Computed values

r2SCAN meta-GGA gives the 197Au Mössbauer spectrum of Sr2LaAu6 (P6/mmm) a quadrupole splitting (QS) at the Au site of 3.10 mm/s, a main component Vzz of the EFG tensor at Au of 29.1 ×10²¹ V/m² and an asymmetry parameter η of the Au EFG tensor of 0.20. r2SCAN meta-GGA predicts that recoil-free γ-ray resonance absorption by gold-197 in orthorhombic Sr2AgAu2 (Immm, No. 71) has a quadrupole splitting (QS) at the Au site of 2.62 mm/s, a main component Vzz of the EFG tensor at Au of 24.3 ×10²¹ V/m² and an asymmetry parameter η of the Au EFG tensor of 0.35. r2SCAN meta-GGA gives recoil-free γ-ray resonance absorption by gold-197 in orthorhombic Ca5Pt2Au2 (Cmce, No. 64) a quadrupole splitting (QS) at the Au site of 0.14 mm/s, a main component Vzz of the EFG tensor at Au of 1.29 ×10²¹ V/m² and an asymmetry parameter η of the Au EFG tensor of 0.32. r2SCAN meta-GGA gives recoil-free γ-ray resonance absorption by gold-197 in tetragonal Ca2MgAu2 (P4/mbm, No. 127) a quadrupole splitting (QS) at the Au site of 1.38 mm/s, a main component Vzz of the EFG tensor at Au of 12.7 ×10²¹ V/m² and an asymmetry parameter η of the Au EFG tensor of 0.41. r2SCAN meta-GGA gives recoil-free γ-ray resonance absorption by gold-197 in orthorhombic La2AuGa (Amm2, No. 38) a quadrupole splitting (QS) at the Au site of 3.17 mm/s, a main component Vzz of the EFG tensor at Au of 29.9 ×10²¹ V/m² and an asymmetry parameter η of the Au EFG tensor of 0.05. r2SCAN meta-GGA predicts that recoil-free γ-ray resonance absorption by iridium-193 in orthorhombic La2IrAuZn4 (Amm2, No. 38) has a quadrupole splitting (QS) at the Ir site of 5.92 mm/s, a main component Vzz of the EFG tensor at Ir of 37.9 ×10²¹ V/m² and an asymmetry parameter η of the Ir EFG tensor of 0.28. r2SCAN meta-GGA predicts that recoil-free γ-ray resonance absorption by iridium-193 in orthorhombic Sc3IrPd2 (Cmmm, No. 65) has a quadrupole splitting (QS) at the Ir site of 0.26 mm/s. r2SCAN meta-GGA gives the 193Ir Mössbauer spectrum of Ce2IrPdGe4 (Amm2) a quadrupole splitting (QS) at the Ir site of -0.79 mm/s, a main component Vzz of the EFG tensor at Ir of -4.82 ×10²¹ V/m² and an asymmetry parameter η of the Ir EFG tensor of 0.65. r2SCAN meta-GGA predicts that recoil-free γ-ray resonance absorption by gold-197 in tetragonal Sc2TiAuN (P4/mmm, No. 123) has a quadrupole splitting (QS) at the Au site of 0.59 mm/s, a main component Vzz of the EFG tensor at Au of 5.54 ×10²¹ V/m² and an asymmetry parameter η of the Au EFG tensor of 0.00. r2SCAN meta-GGA predicts that recoil-free γ-ray resonance absorption by gold-197 in orthorhombic CaLaPtAu (Amm2, No. 38) has a quadrupole splitting (QS) at the Au site of -0.96 mm/s, a main component Vzz of the EFG tensor at Au of -8.55 ×10²¹ V/m² and an asymmetry parameter η of the Au EFG tensor of 0.57. r2SCAN meta-GGA gives recoil-free γ-ray resonance absorption by gold-197 in tetragonal MgAu4 (I4/m, No. 87) a quadrupole splitting (QS) at the Au site of -0.66 mm/s, a main component Vzz of the EFG tensor at Au of -5.53 ×10²¹ V/m² and an asymmetry parameter η of the Au EFG tensor of 0.91. r2SCAN meta-GGA gives recoil-free γ-ray resonance absorption by gold-197 in rhombohedral Mg4PtAu2 (R-3m, No. 166) a quadrupole splitting (QS) at the Au site of -0.67 mm/s, a main component Vzz of the EFG tensor at Au of -6.27 ×10²¹ V/m² and an asymmetry parameter η of the Au EFG tensor of 0.00. r2SCAN meta-GGA predicts that recoil-free γ-ray resonance absorption by gold-197 in tetragonal Ti2PtAu (P4/mmm, No. 123) has a quadrupole splitting (QS) at the Au site of -1.68 mm/s, a main component Vzz of the EFG tensor at Au of -15.8 ×10²¹ V/m² and an asymmetry parameter η of the Au EFG tensor of 0.00. r2SCAN meta-GGA gives recoil-free γ-ray resonance absorption by gold-197 in rhombohedral Y4Cu2AuZn (R-3m, No. 166) a quadrupole splitting (QS) at the Au site of 0.08 mm/s, a main component Vzz of the EFG tensor at Au of 0.73 ×10²¹ V/m² and an asymmetry parameter η of the Au EFG tensor of 0.00. r2SCAN meta-GGA predicts that recoil-free γ-ray resonance absorption by gold-197 in hexagonal Ca2CuAuP2 (P-6m2, No. 187) has a quadrupole splitting (QS) at the Au site of 6.42 mm/s, a main component Vzz of the EFG tensor at Au of 60.5 ×10²¹ V/m² and an asymmetry parameter η of the Au EFG tensor of 0.00. r2SCAN meta-GGA predicts that recoil-free γ-ray resonance absorption by gold-197 in hexagonal AmPd2Au3 (P6/mmm, No. 191) has a quadrupole splitting (QS) at the Au site of -2.86 mm/s, a main component Vzz of the EFG tensor at Au of -23.7 ×10²¹ V/m² and an asymmetry parameter η of the Au EFG tensor of 0.94. r2SCAN meta-GGA predicts that recoil-free γ-ray resonance absorption by gold-197 in tetragonal Ba2Au4In2Ga (I4/mmm, No. 139) has a quadrupole splitting (QS) at the Au site of -3.00 mm/s, a main component Vzz of the EFG tensor at Au of -27.9 ×10²¹ V/m² and an asymmetry parameter η of the Au EFG tensor of 0.28. r2SCAN meta-GGA predicts that recoil-free γ-ray resonance absorption by gold-197 in orthorhombic Cu2AuZn (Pmm2, No. 25) has a quadrupole splitting (QS) at the Au site of 1.29 mm/s, a main component Vzz of the EFG tensor at Au of 11.6 ×10²¹ V/m² and an asymmetry parameter η of the Au EFG tensor of 0.51. r2SCAN meta-GGA gives recoil-free γ-ray resonance absorption by gold-197 in monoclinic CaAu(SeO3)2 (C2/c, No. 15) a quadrupole splitting (QS) at the Au site of 2.21 mm/s, a main component Vzz of the EFG tensor at Au of 20.0 ×10²¹ V/m² and an asymmetry parameter η of the Au EFG tensor of 0.51. r2SCAN meta-GGA gives the 197Au Mössbauer spectrum of Y2Pt4AuSi3 (P-4m2) a quadrupole splitting (QS) at the Au site of -0.82 mm/s, a main component Vzz of the EFG tensor at Au of -7.71 ×10²¹ V/m² and an asymmetry parameter η of the Au EFG tensor of 0.00. r2SCAN meta-GGA gives the 193Ir Mössbauer spectrum of RuIrS4 (P21/c) a quadrupole splitting (QS) at the Ir site of 0.89 mm/s, a main component Vzz of the EFG tensor at Ir of 5.54 ×10²¹ V/m² and an asymmetry parameter η of the Ir EFG tensor of 0.54. r2SCAN meta-GGA predicts that recoil-free γ-ray resonance absorption by iridium-193 in orthorhombic FeIr2Al8 (Immm, No. 71) has a quadrupole splitting (QS) at the Ir site of -1.86 mm/s, a main component Vzz of the EFG tensor at Ir of -11.8 ×10²¹ V/m² and an asymmetry parameter η of the Ir EFG tensor of 0.41. r2SCAN meta-GGA gives recoil-free γ-ray resonance absorption by iridium-193 in orthorhombic CoIr (Pmmn, No. 59) a quadrupole splitting (QS) at the Ir site of 1.01 mm/s, a main component Vzz of the EFG tensor at Ir of 5.74 ×10²¹ V/m² and an asymmetry parameter η of the Ir EFG tensor of 0.96. r2SCAN meta-GGA gives the 193Ir Mössbauer spectrum of Zr3NiIr2In2Al (Amm2) a quadrupole splitting (QS) at the Ir site of 6.48 mm/s, a main component Vzz of the EFG tensor at Ir of 41.2 ×10²¹ V/m² and an asymmetry parameter η of the Ir EFG tensor of 0.34. r2SCAN meta-GGA gives recoil-free γ-ray resonance absorption by gold-197 in orthorhombic SrAuSn4 (Cmcm, No. 63) a quadrupole splitting (QS) at the Au site of 0.43 mm/s, a main component Vzz of the EFG tensor at Au of 3.83 ×10²¹ V/m² and an asymmetry parameter η of the Au EFG tensor of 0.56. r2SCAN meta-GGA gives the 197Au Mössbauer spectrum of Sr3AuZn3 (C2/m) a quadrupole splitting (QS) at the Au site of 2.54 mm/s, a main component Vzz of the EFG tensor at Au of 23.8 ×10²¹ V/m² and an asymmetry parameter η of the Au EFG tensor of 0.15. r2SCAN+rVV10 predicts that recoil-free γ-ray resonance absorption by gold-197 in orthorhombic AuSbSe (Pca21, No. 29) has a quadrupole splitting (QS) at the Au site of 2.64 mm/s, a main component Vzz of the EFG tensor at Au of 24.6 ×10²¹ V/m² and an asymmetry parameter η of the Au EFG tensor of 0.26. r2SCAN meta-GGA predicts that recoil-free γ-ray resonance absorption by gold-197 in rhombohedral Pt4Au (R-3m, No. 166) has a quadrupole splitting (QS) at the Au site of -0.12 mm/s, a main component Vzz of the EFG tensor at Au of -1.09 ×10²¹ V/m² and an asymmetry parameter η of the Au EFG tensor of 0.00. r2SCAN meta-GGA predicts that recoil-free γ-ray resonance absorption by gold-197 in orthorhombic YPdAu2 (Pmmn, No. 59) has a quadrupole splitting (QS) at the Au site of -0.97 mm/s, a main component Vzz of the EFG tensor at Au of -9.13 ×10²¹ V/m² and an asymmetry parameter η of the Au EFG tensor of 0.06. r2SCAN meta-GGA predicts that recoil-free γ-ray resonance absorption by iridium-193 in tetragonal La5Ir2In (I4/mcm, No. 140) has a quadrupole splitting (QS) at the Ir site of 1.45 mm/s, a main component Vzz of the EFG tensor at Ir of 8.74 ×10²¹ V/m² and an asymmetry parameter η of the Ir EFG tensor of 0.67. r2SCAN meta-GGA predicts that recoil-free γ-ray resonance absorption by gold-197 in hexagonal CeAuGe (P63/mmc, No. 194) has a quadrupole splitting (QS) at the Au site of 4.44 mm/s, a main component Vzz of the EFG tensor at Au of 41.8 ×10²¹ V/m² and an asymmetry parameter η of the Au EFG tensor of 0.00. r2SCAN meta-GGA gives recoil-free γ-ray resonance absorption by gold-197 in monoclinic Ca2Cu2Au (C2/m, No. 12) a quadrupole splitting (QS) at the Au site of 1.29 mm/s, a main component Vzz of the EFG tensor at Au of 11.6 ×10²¹ V/m² and an asymmetry parameter η of the Au EFG tensor of 0.53.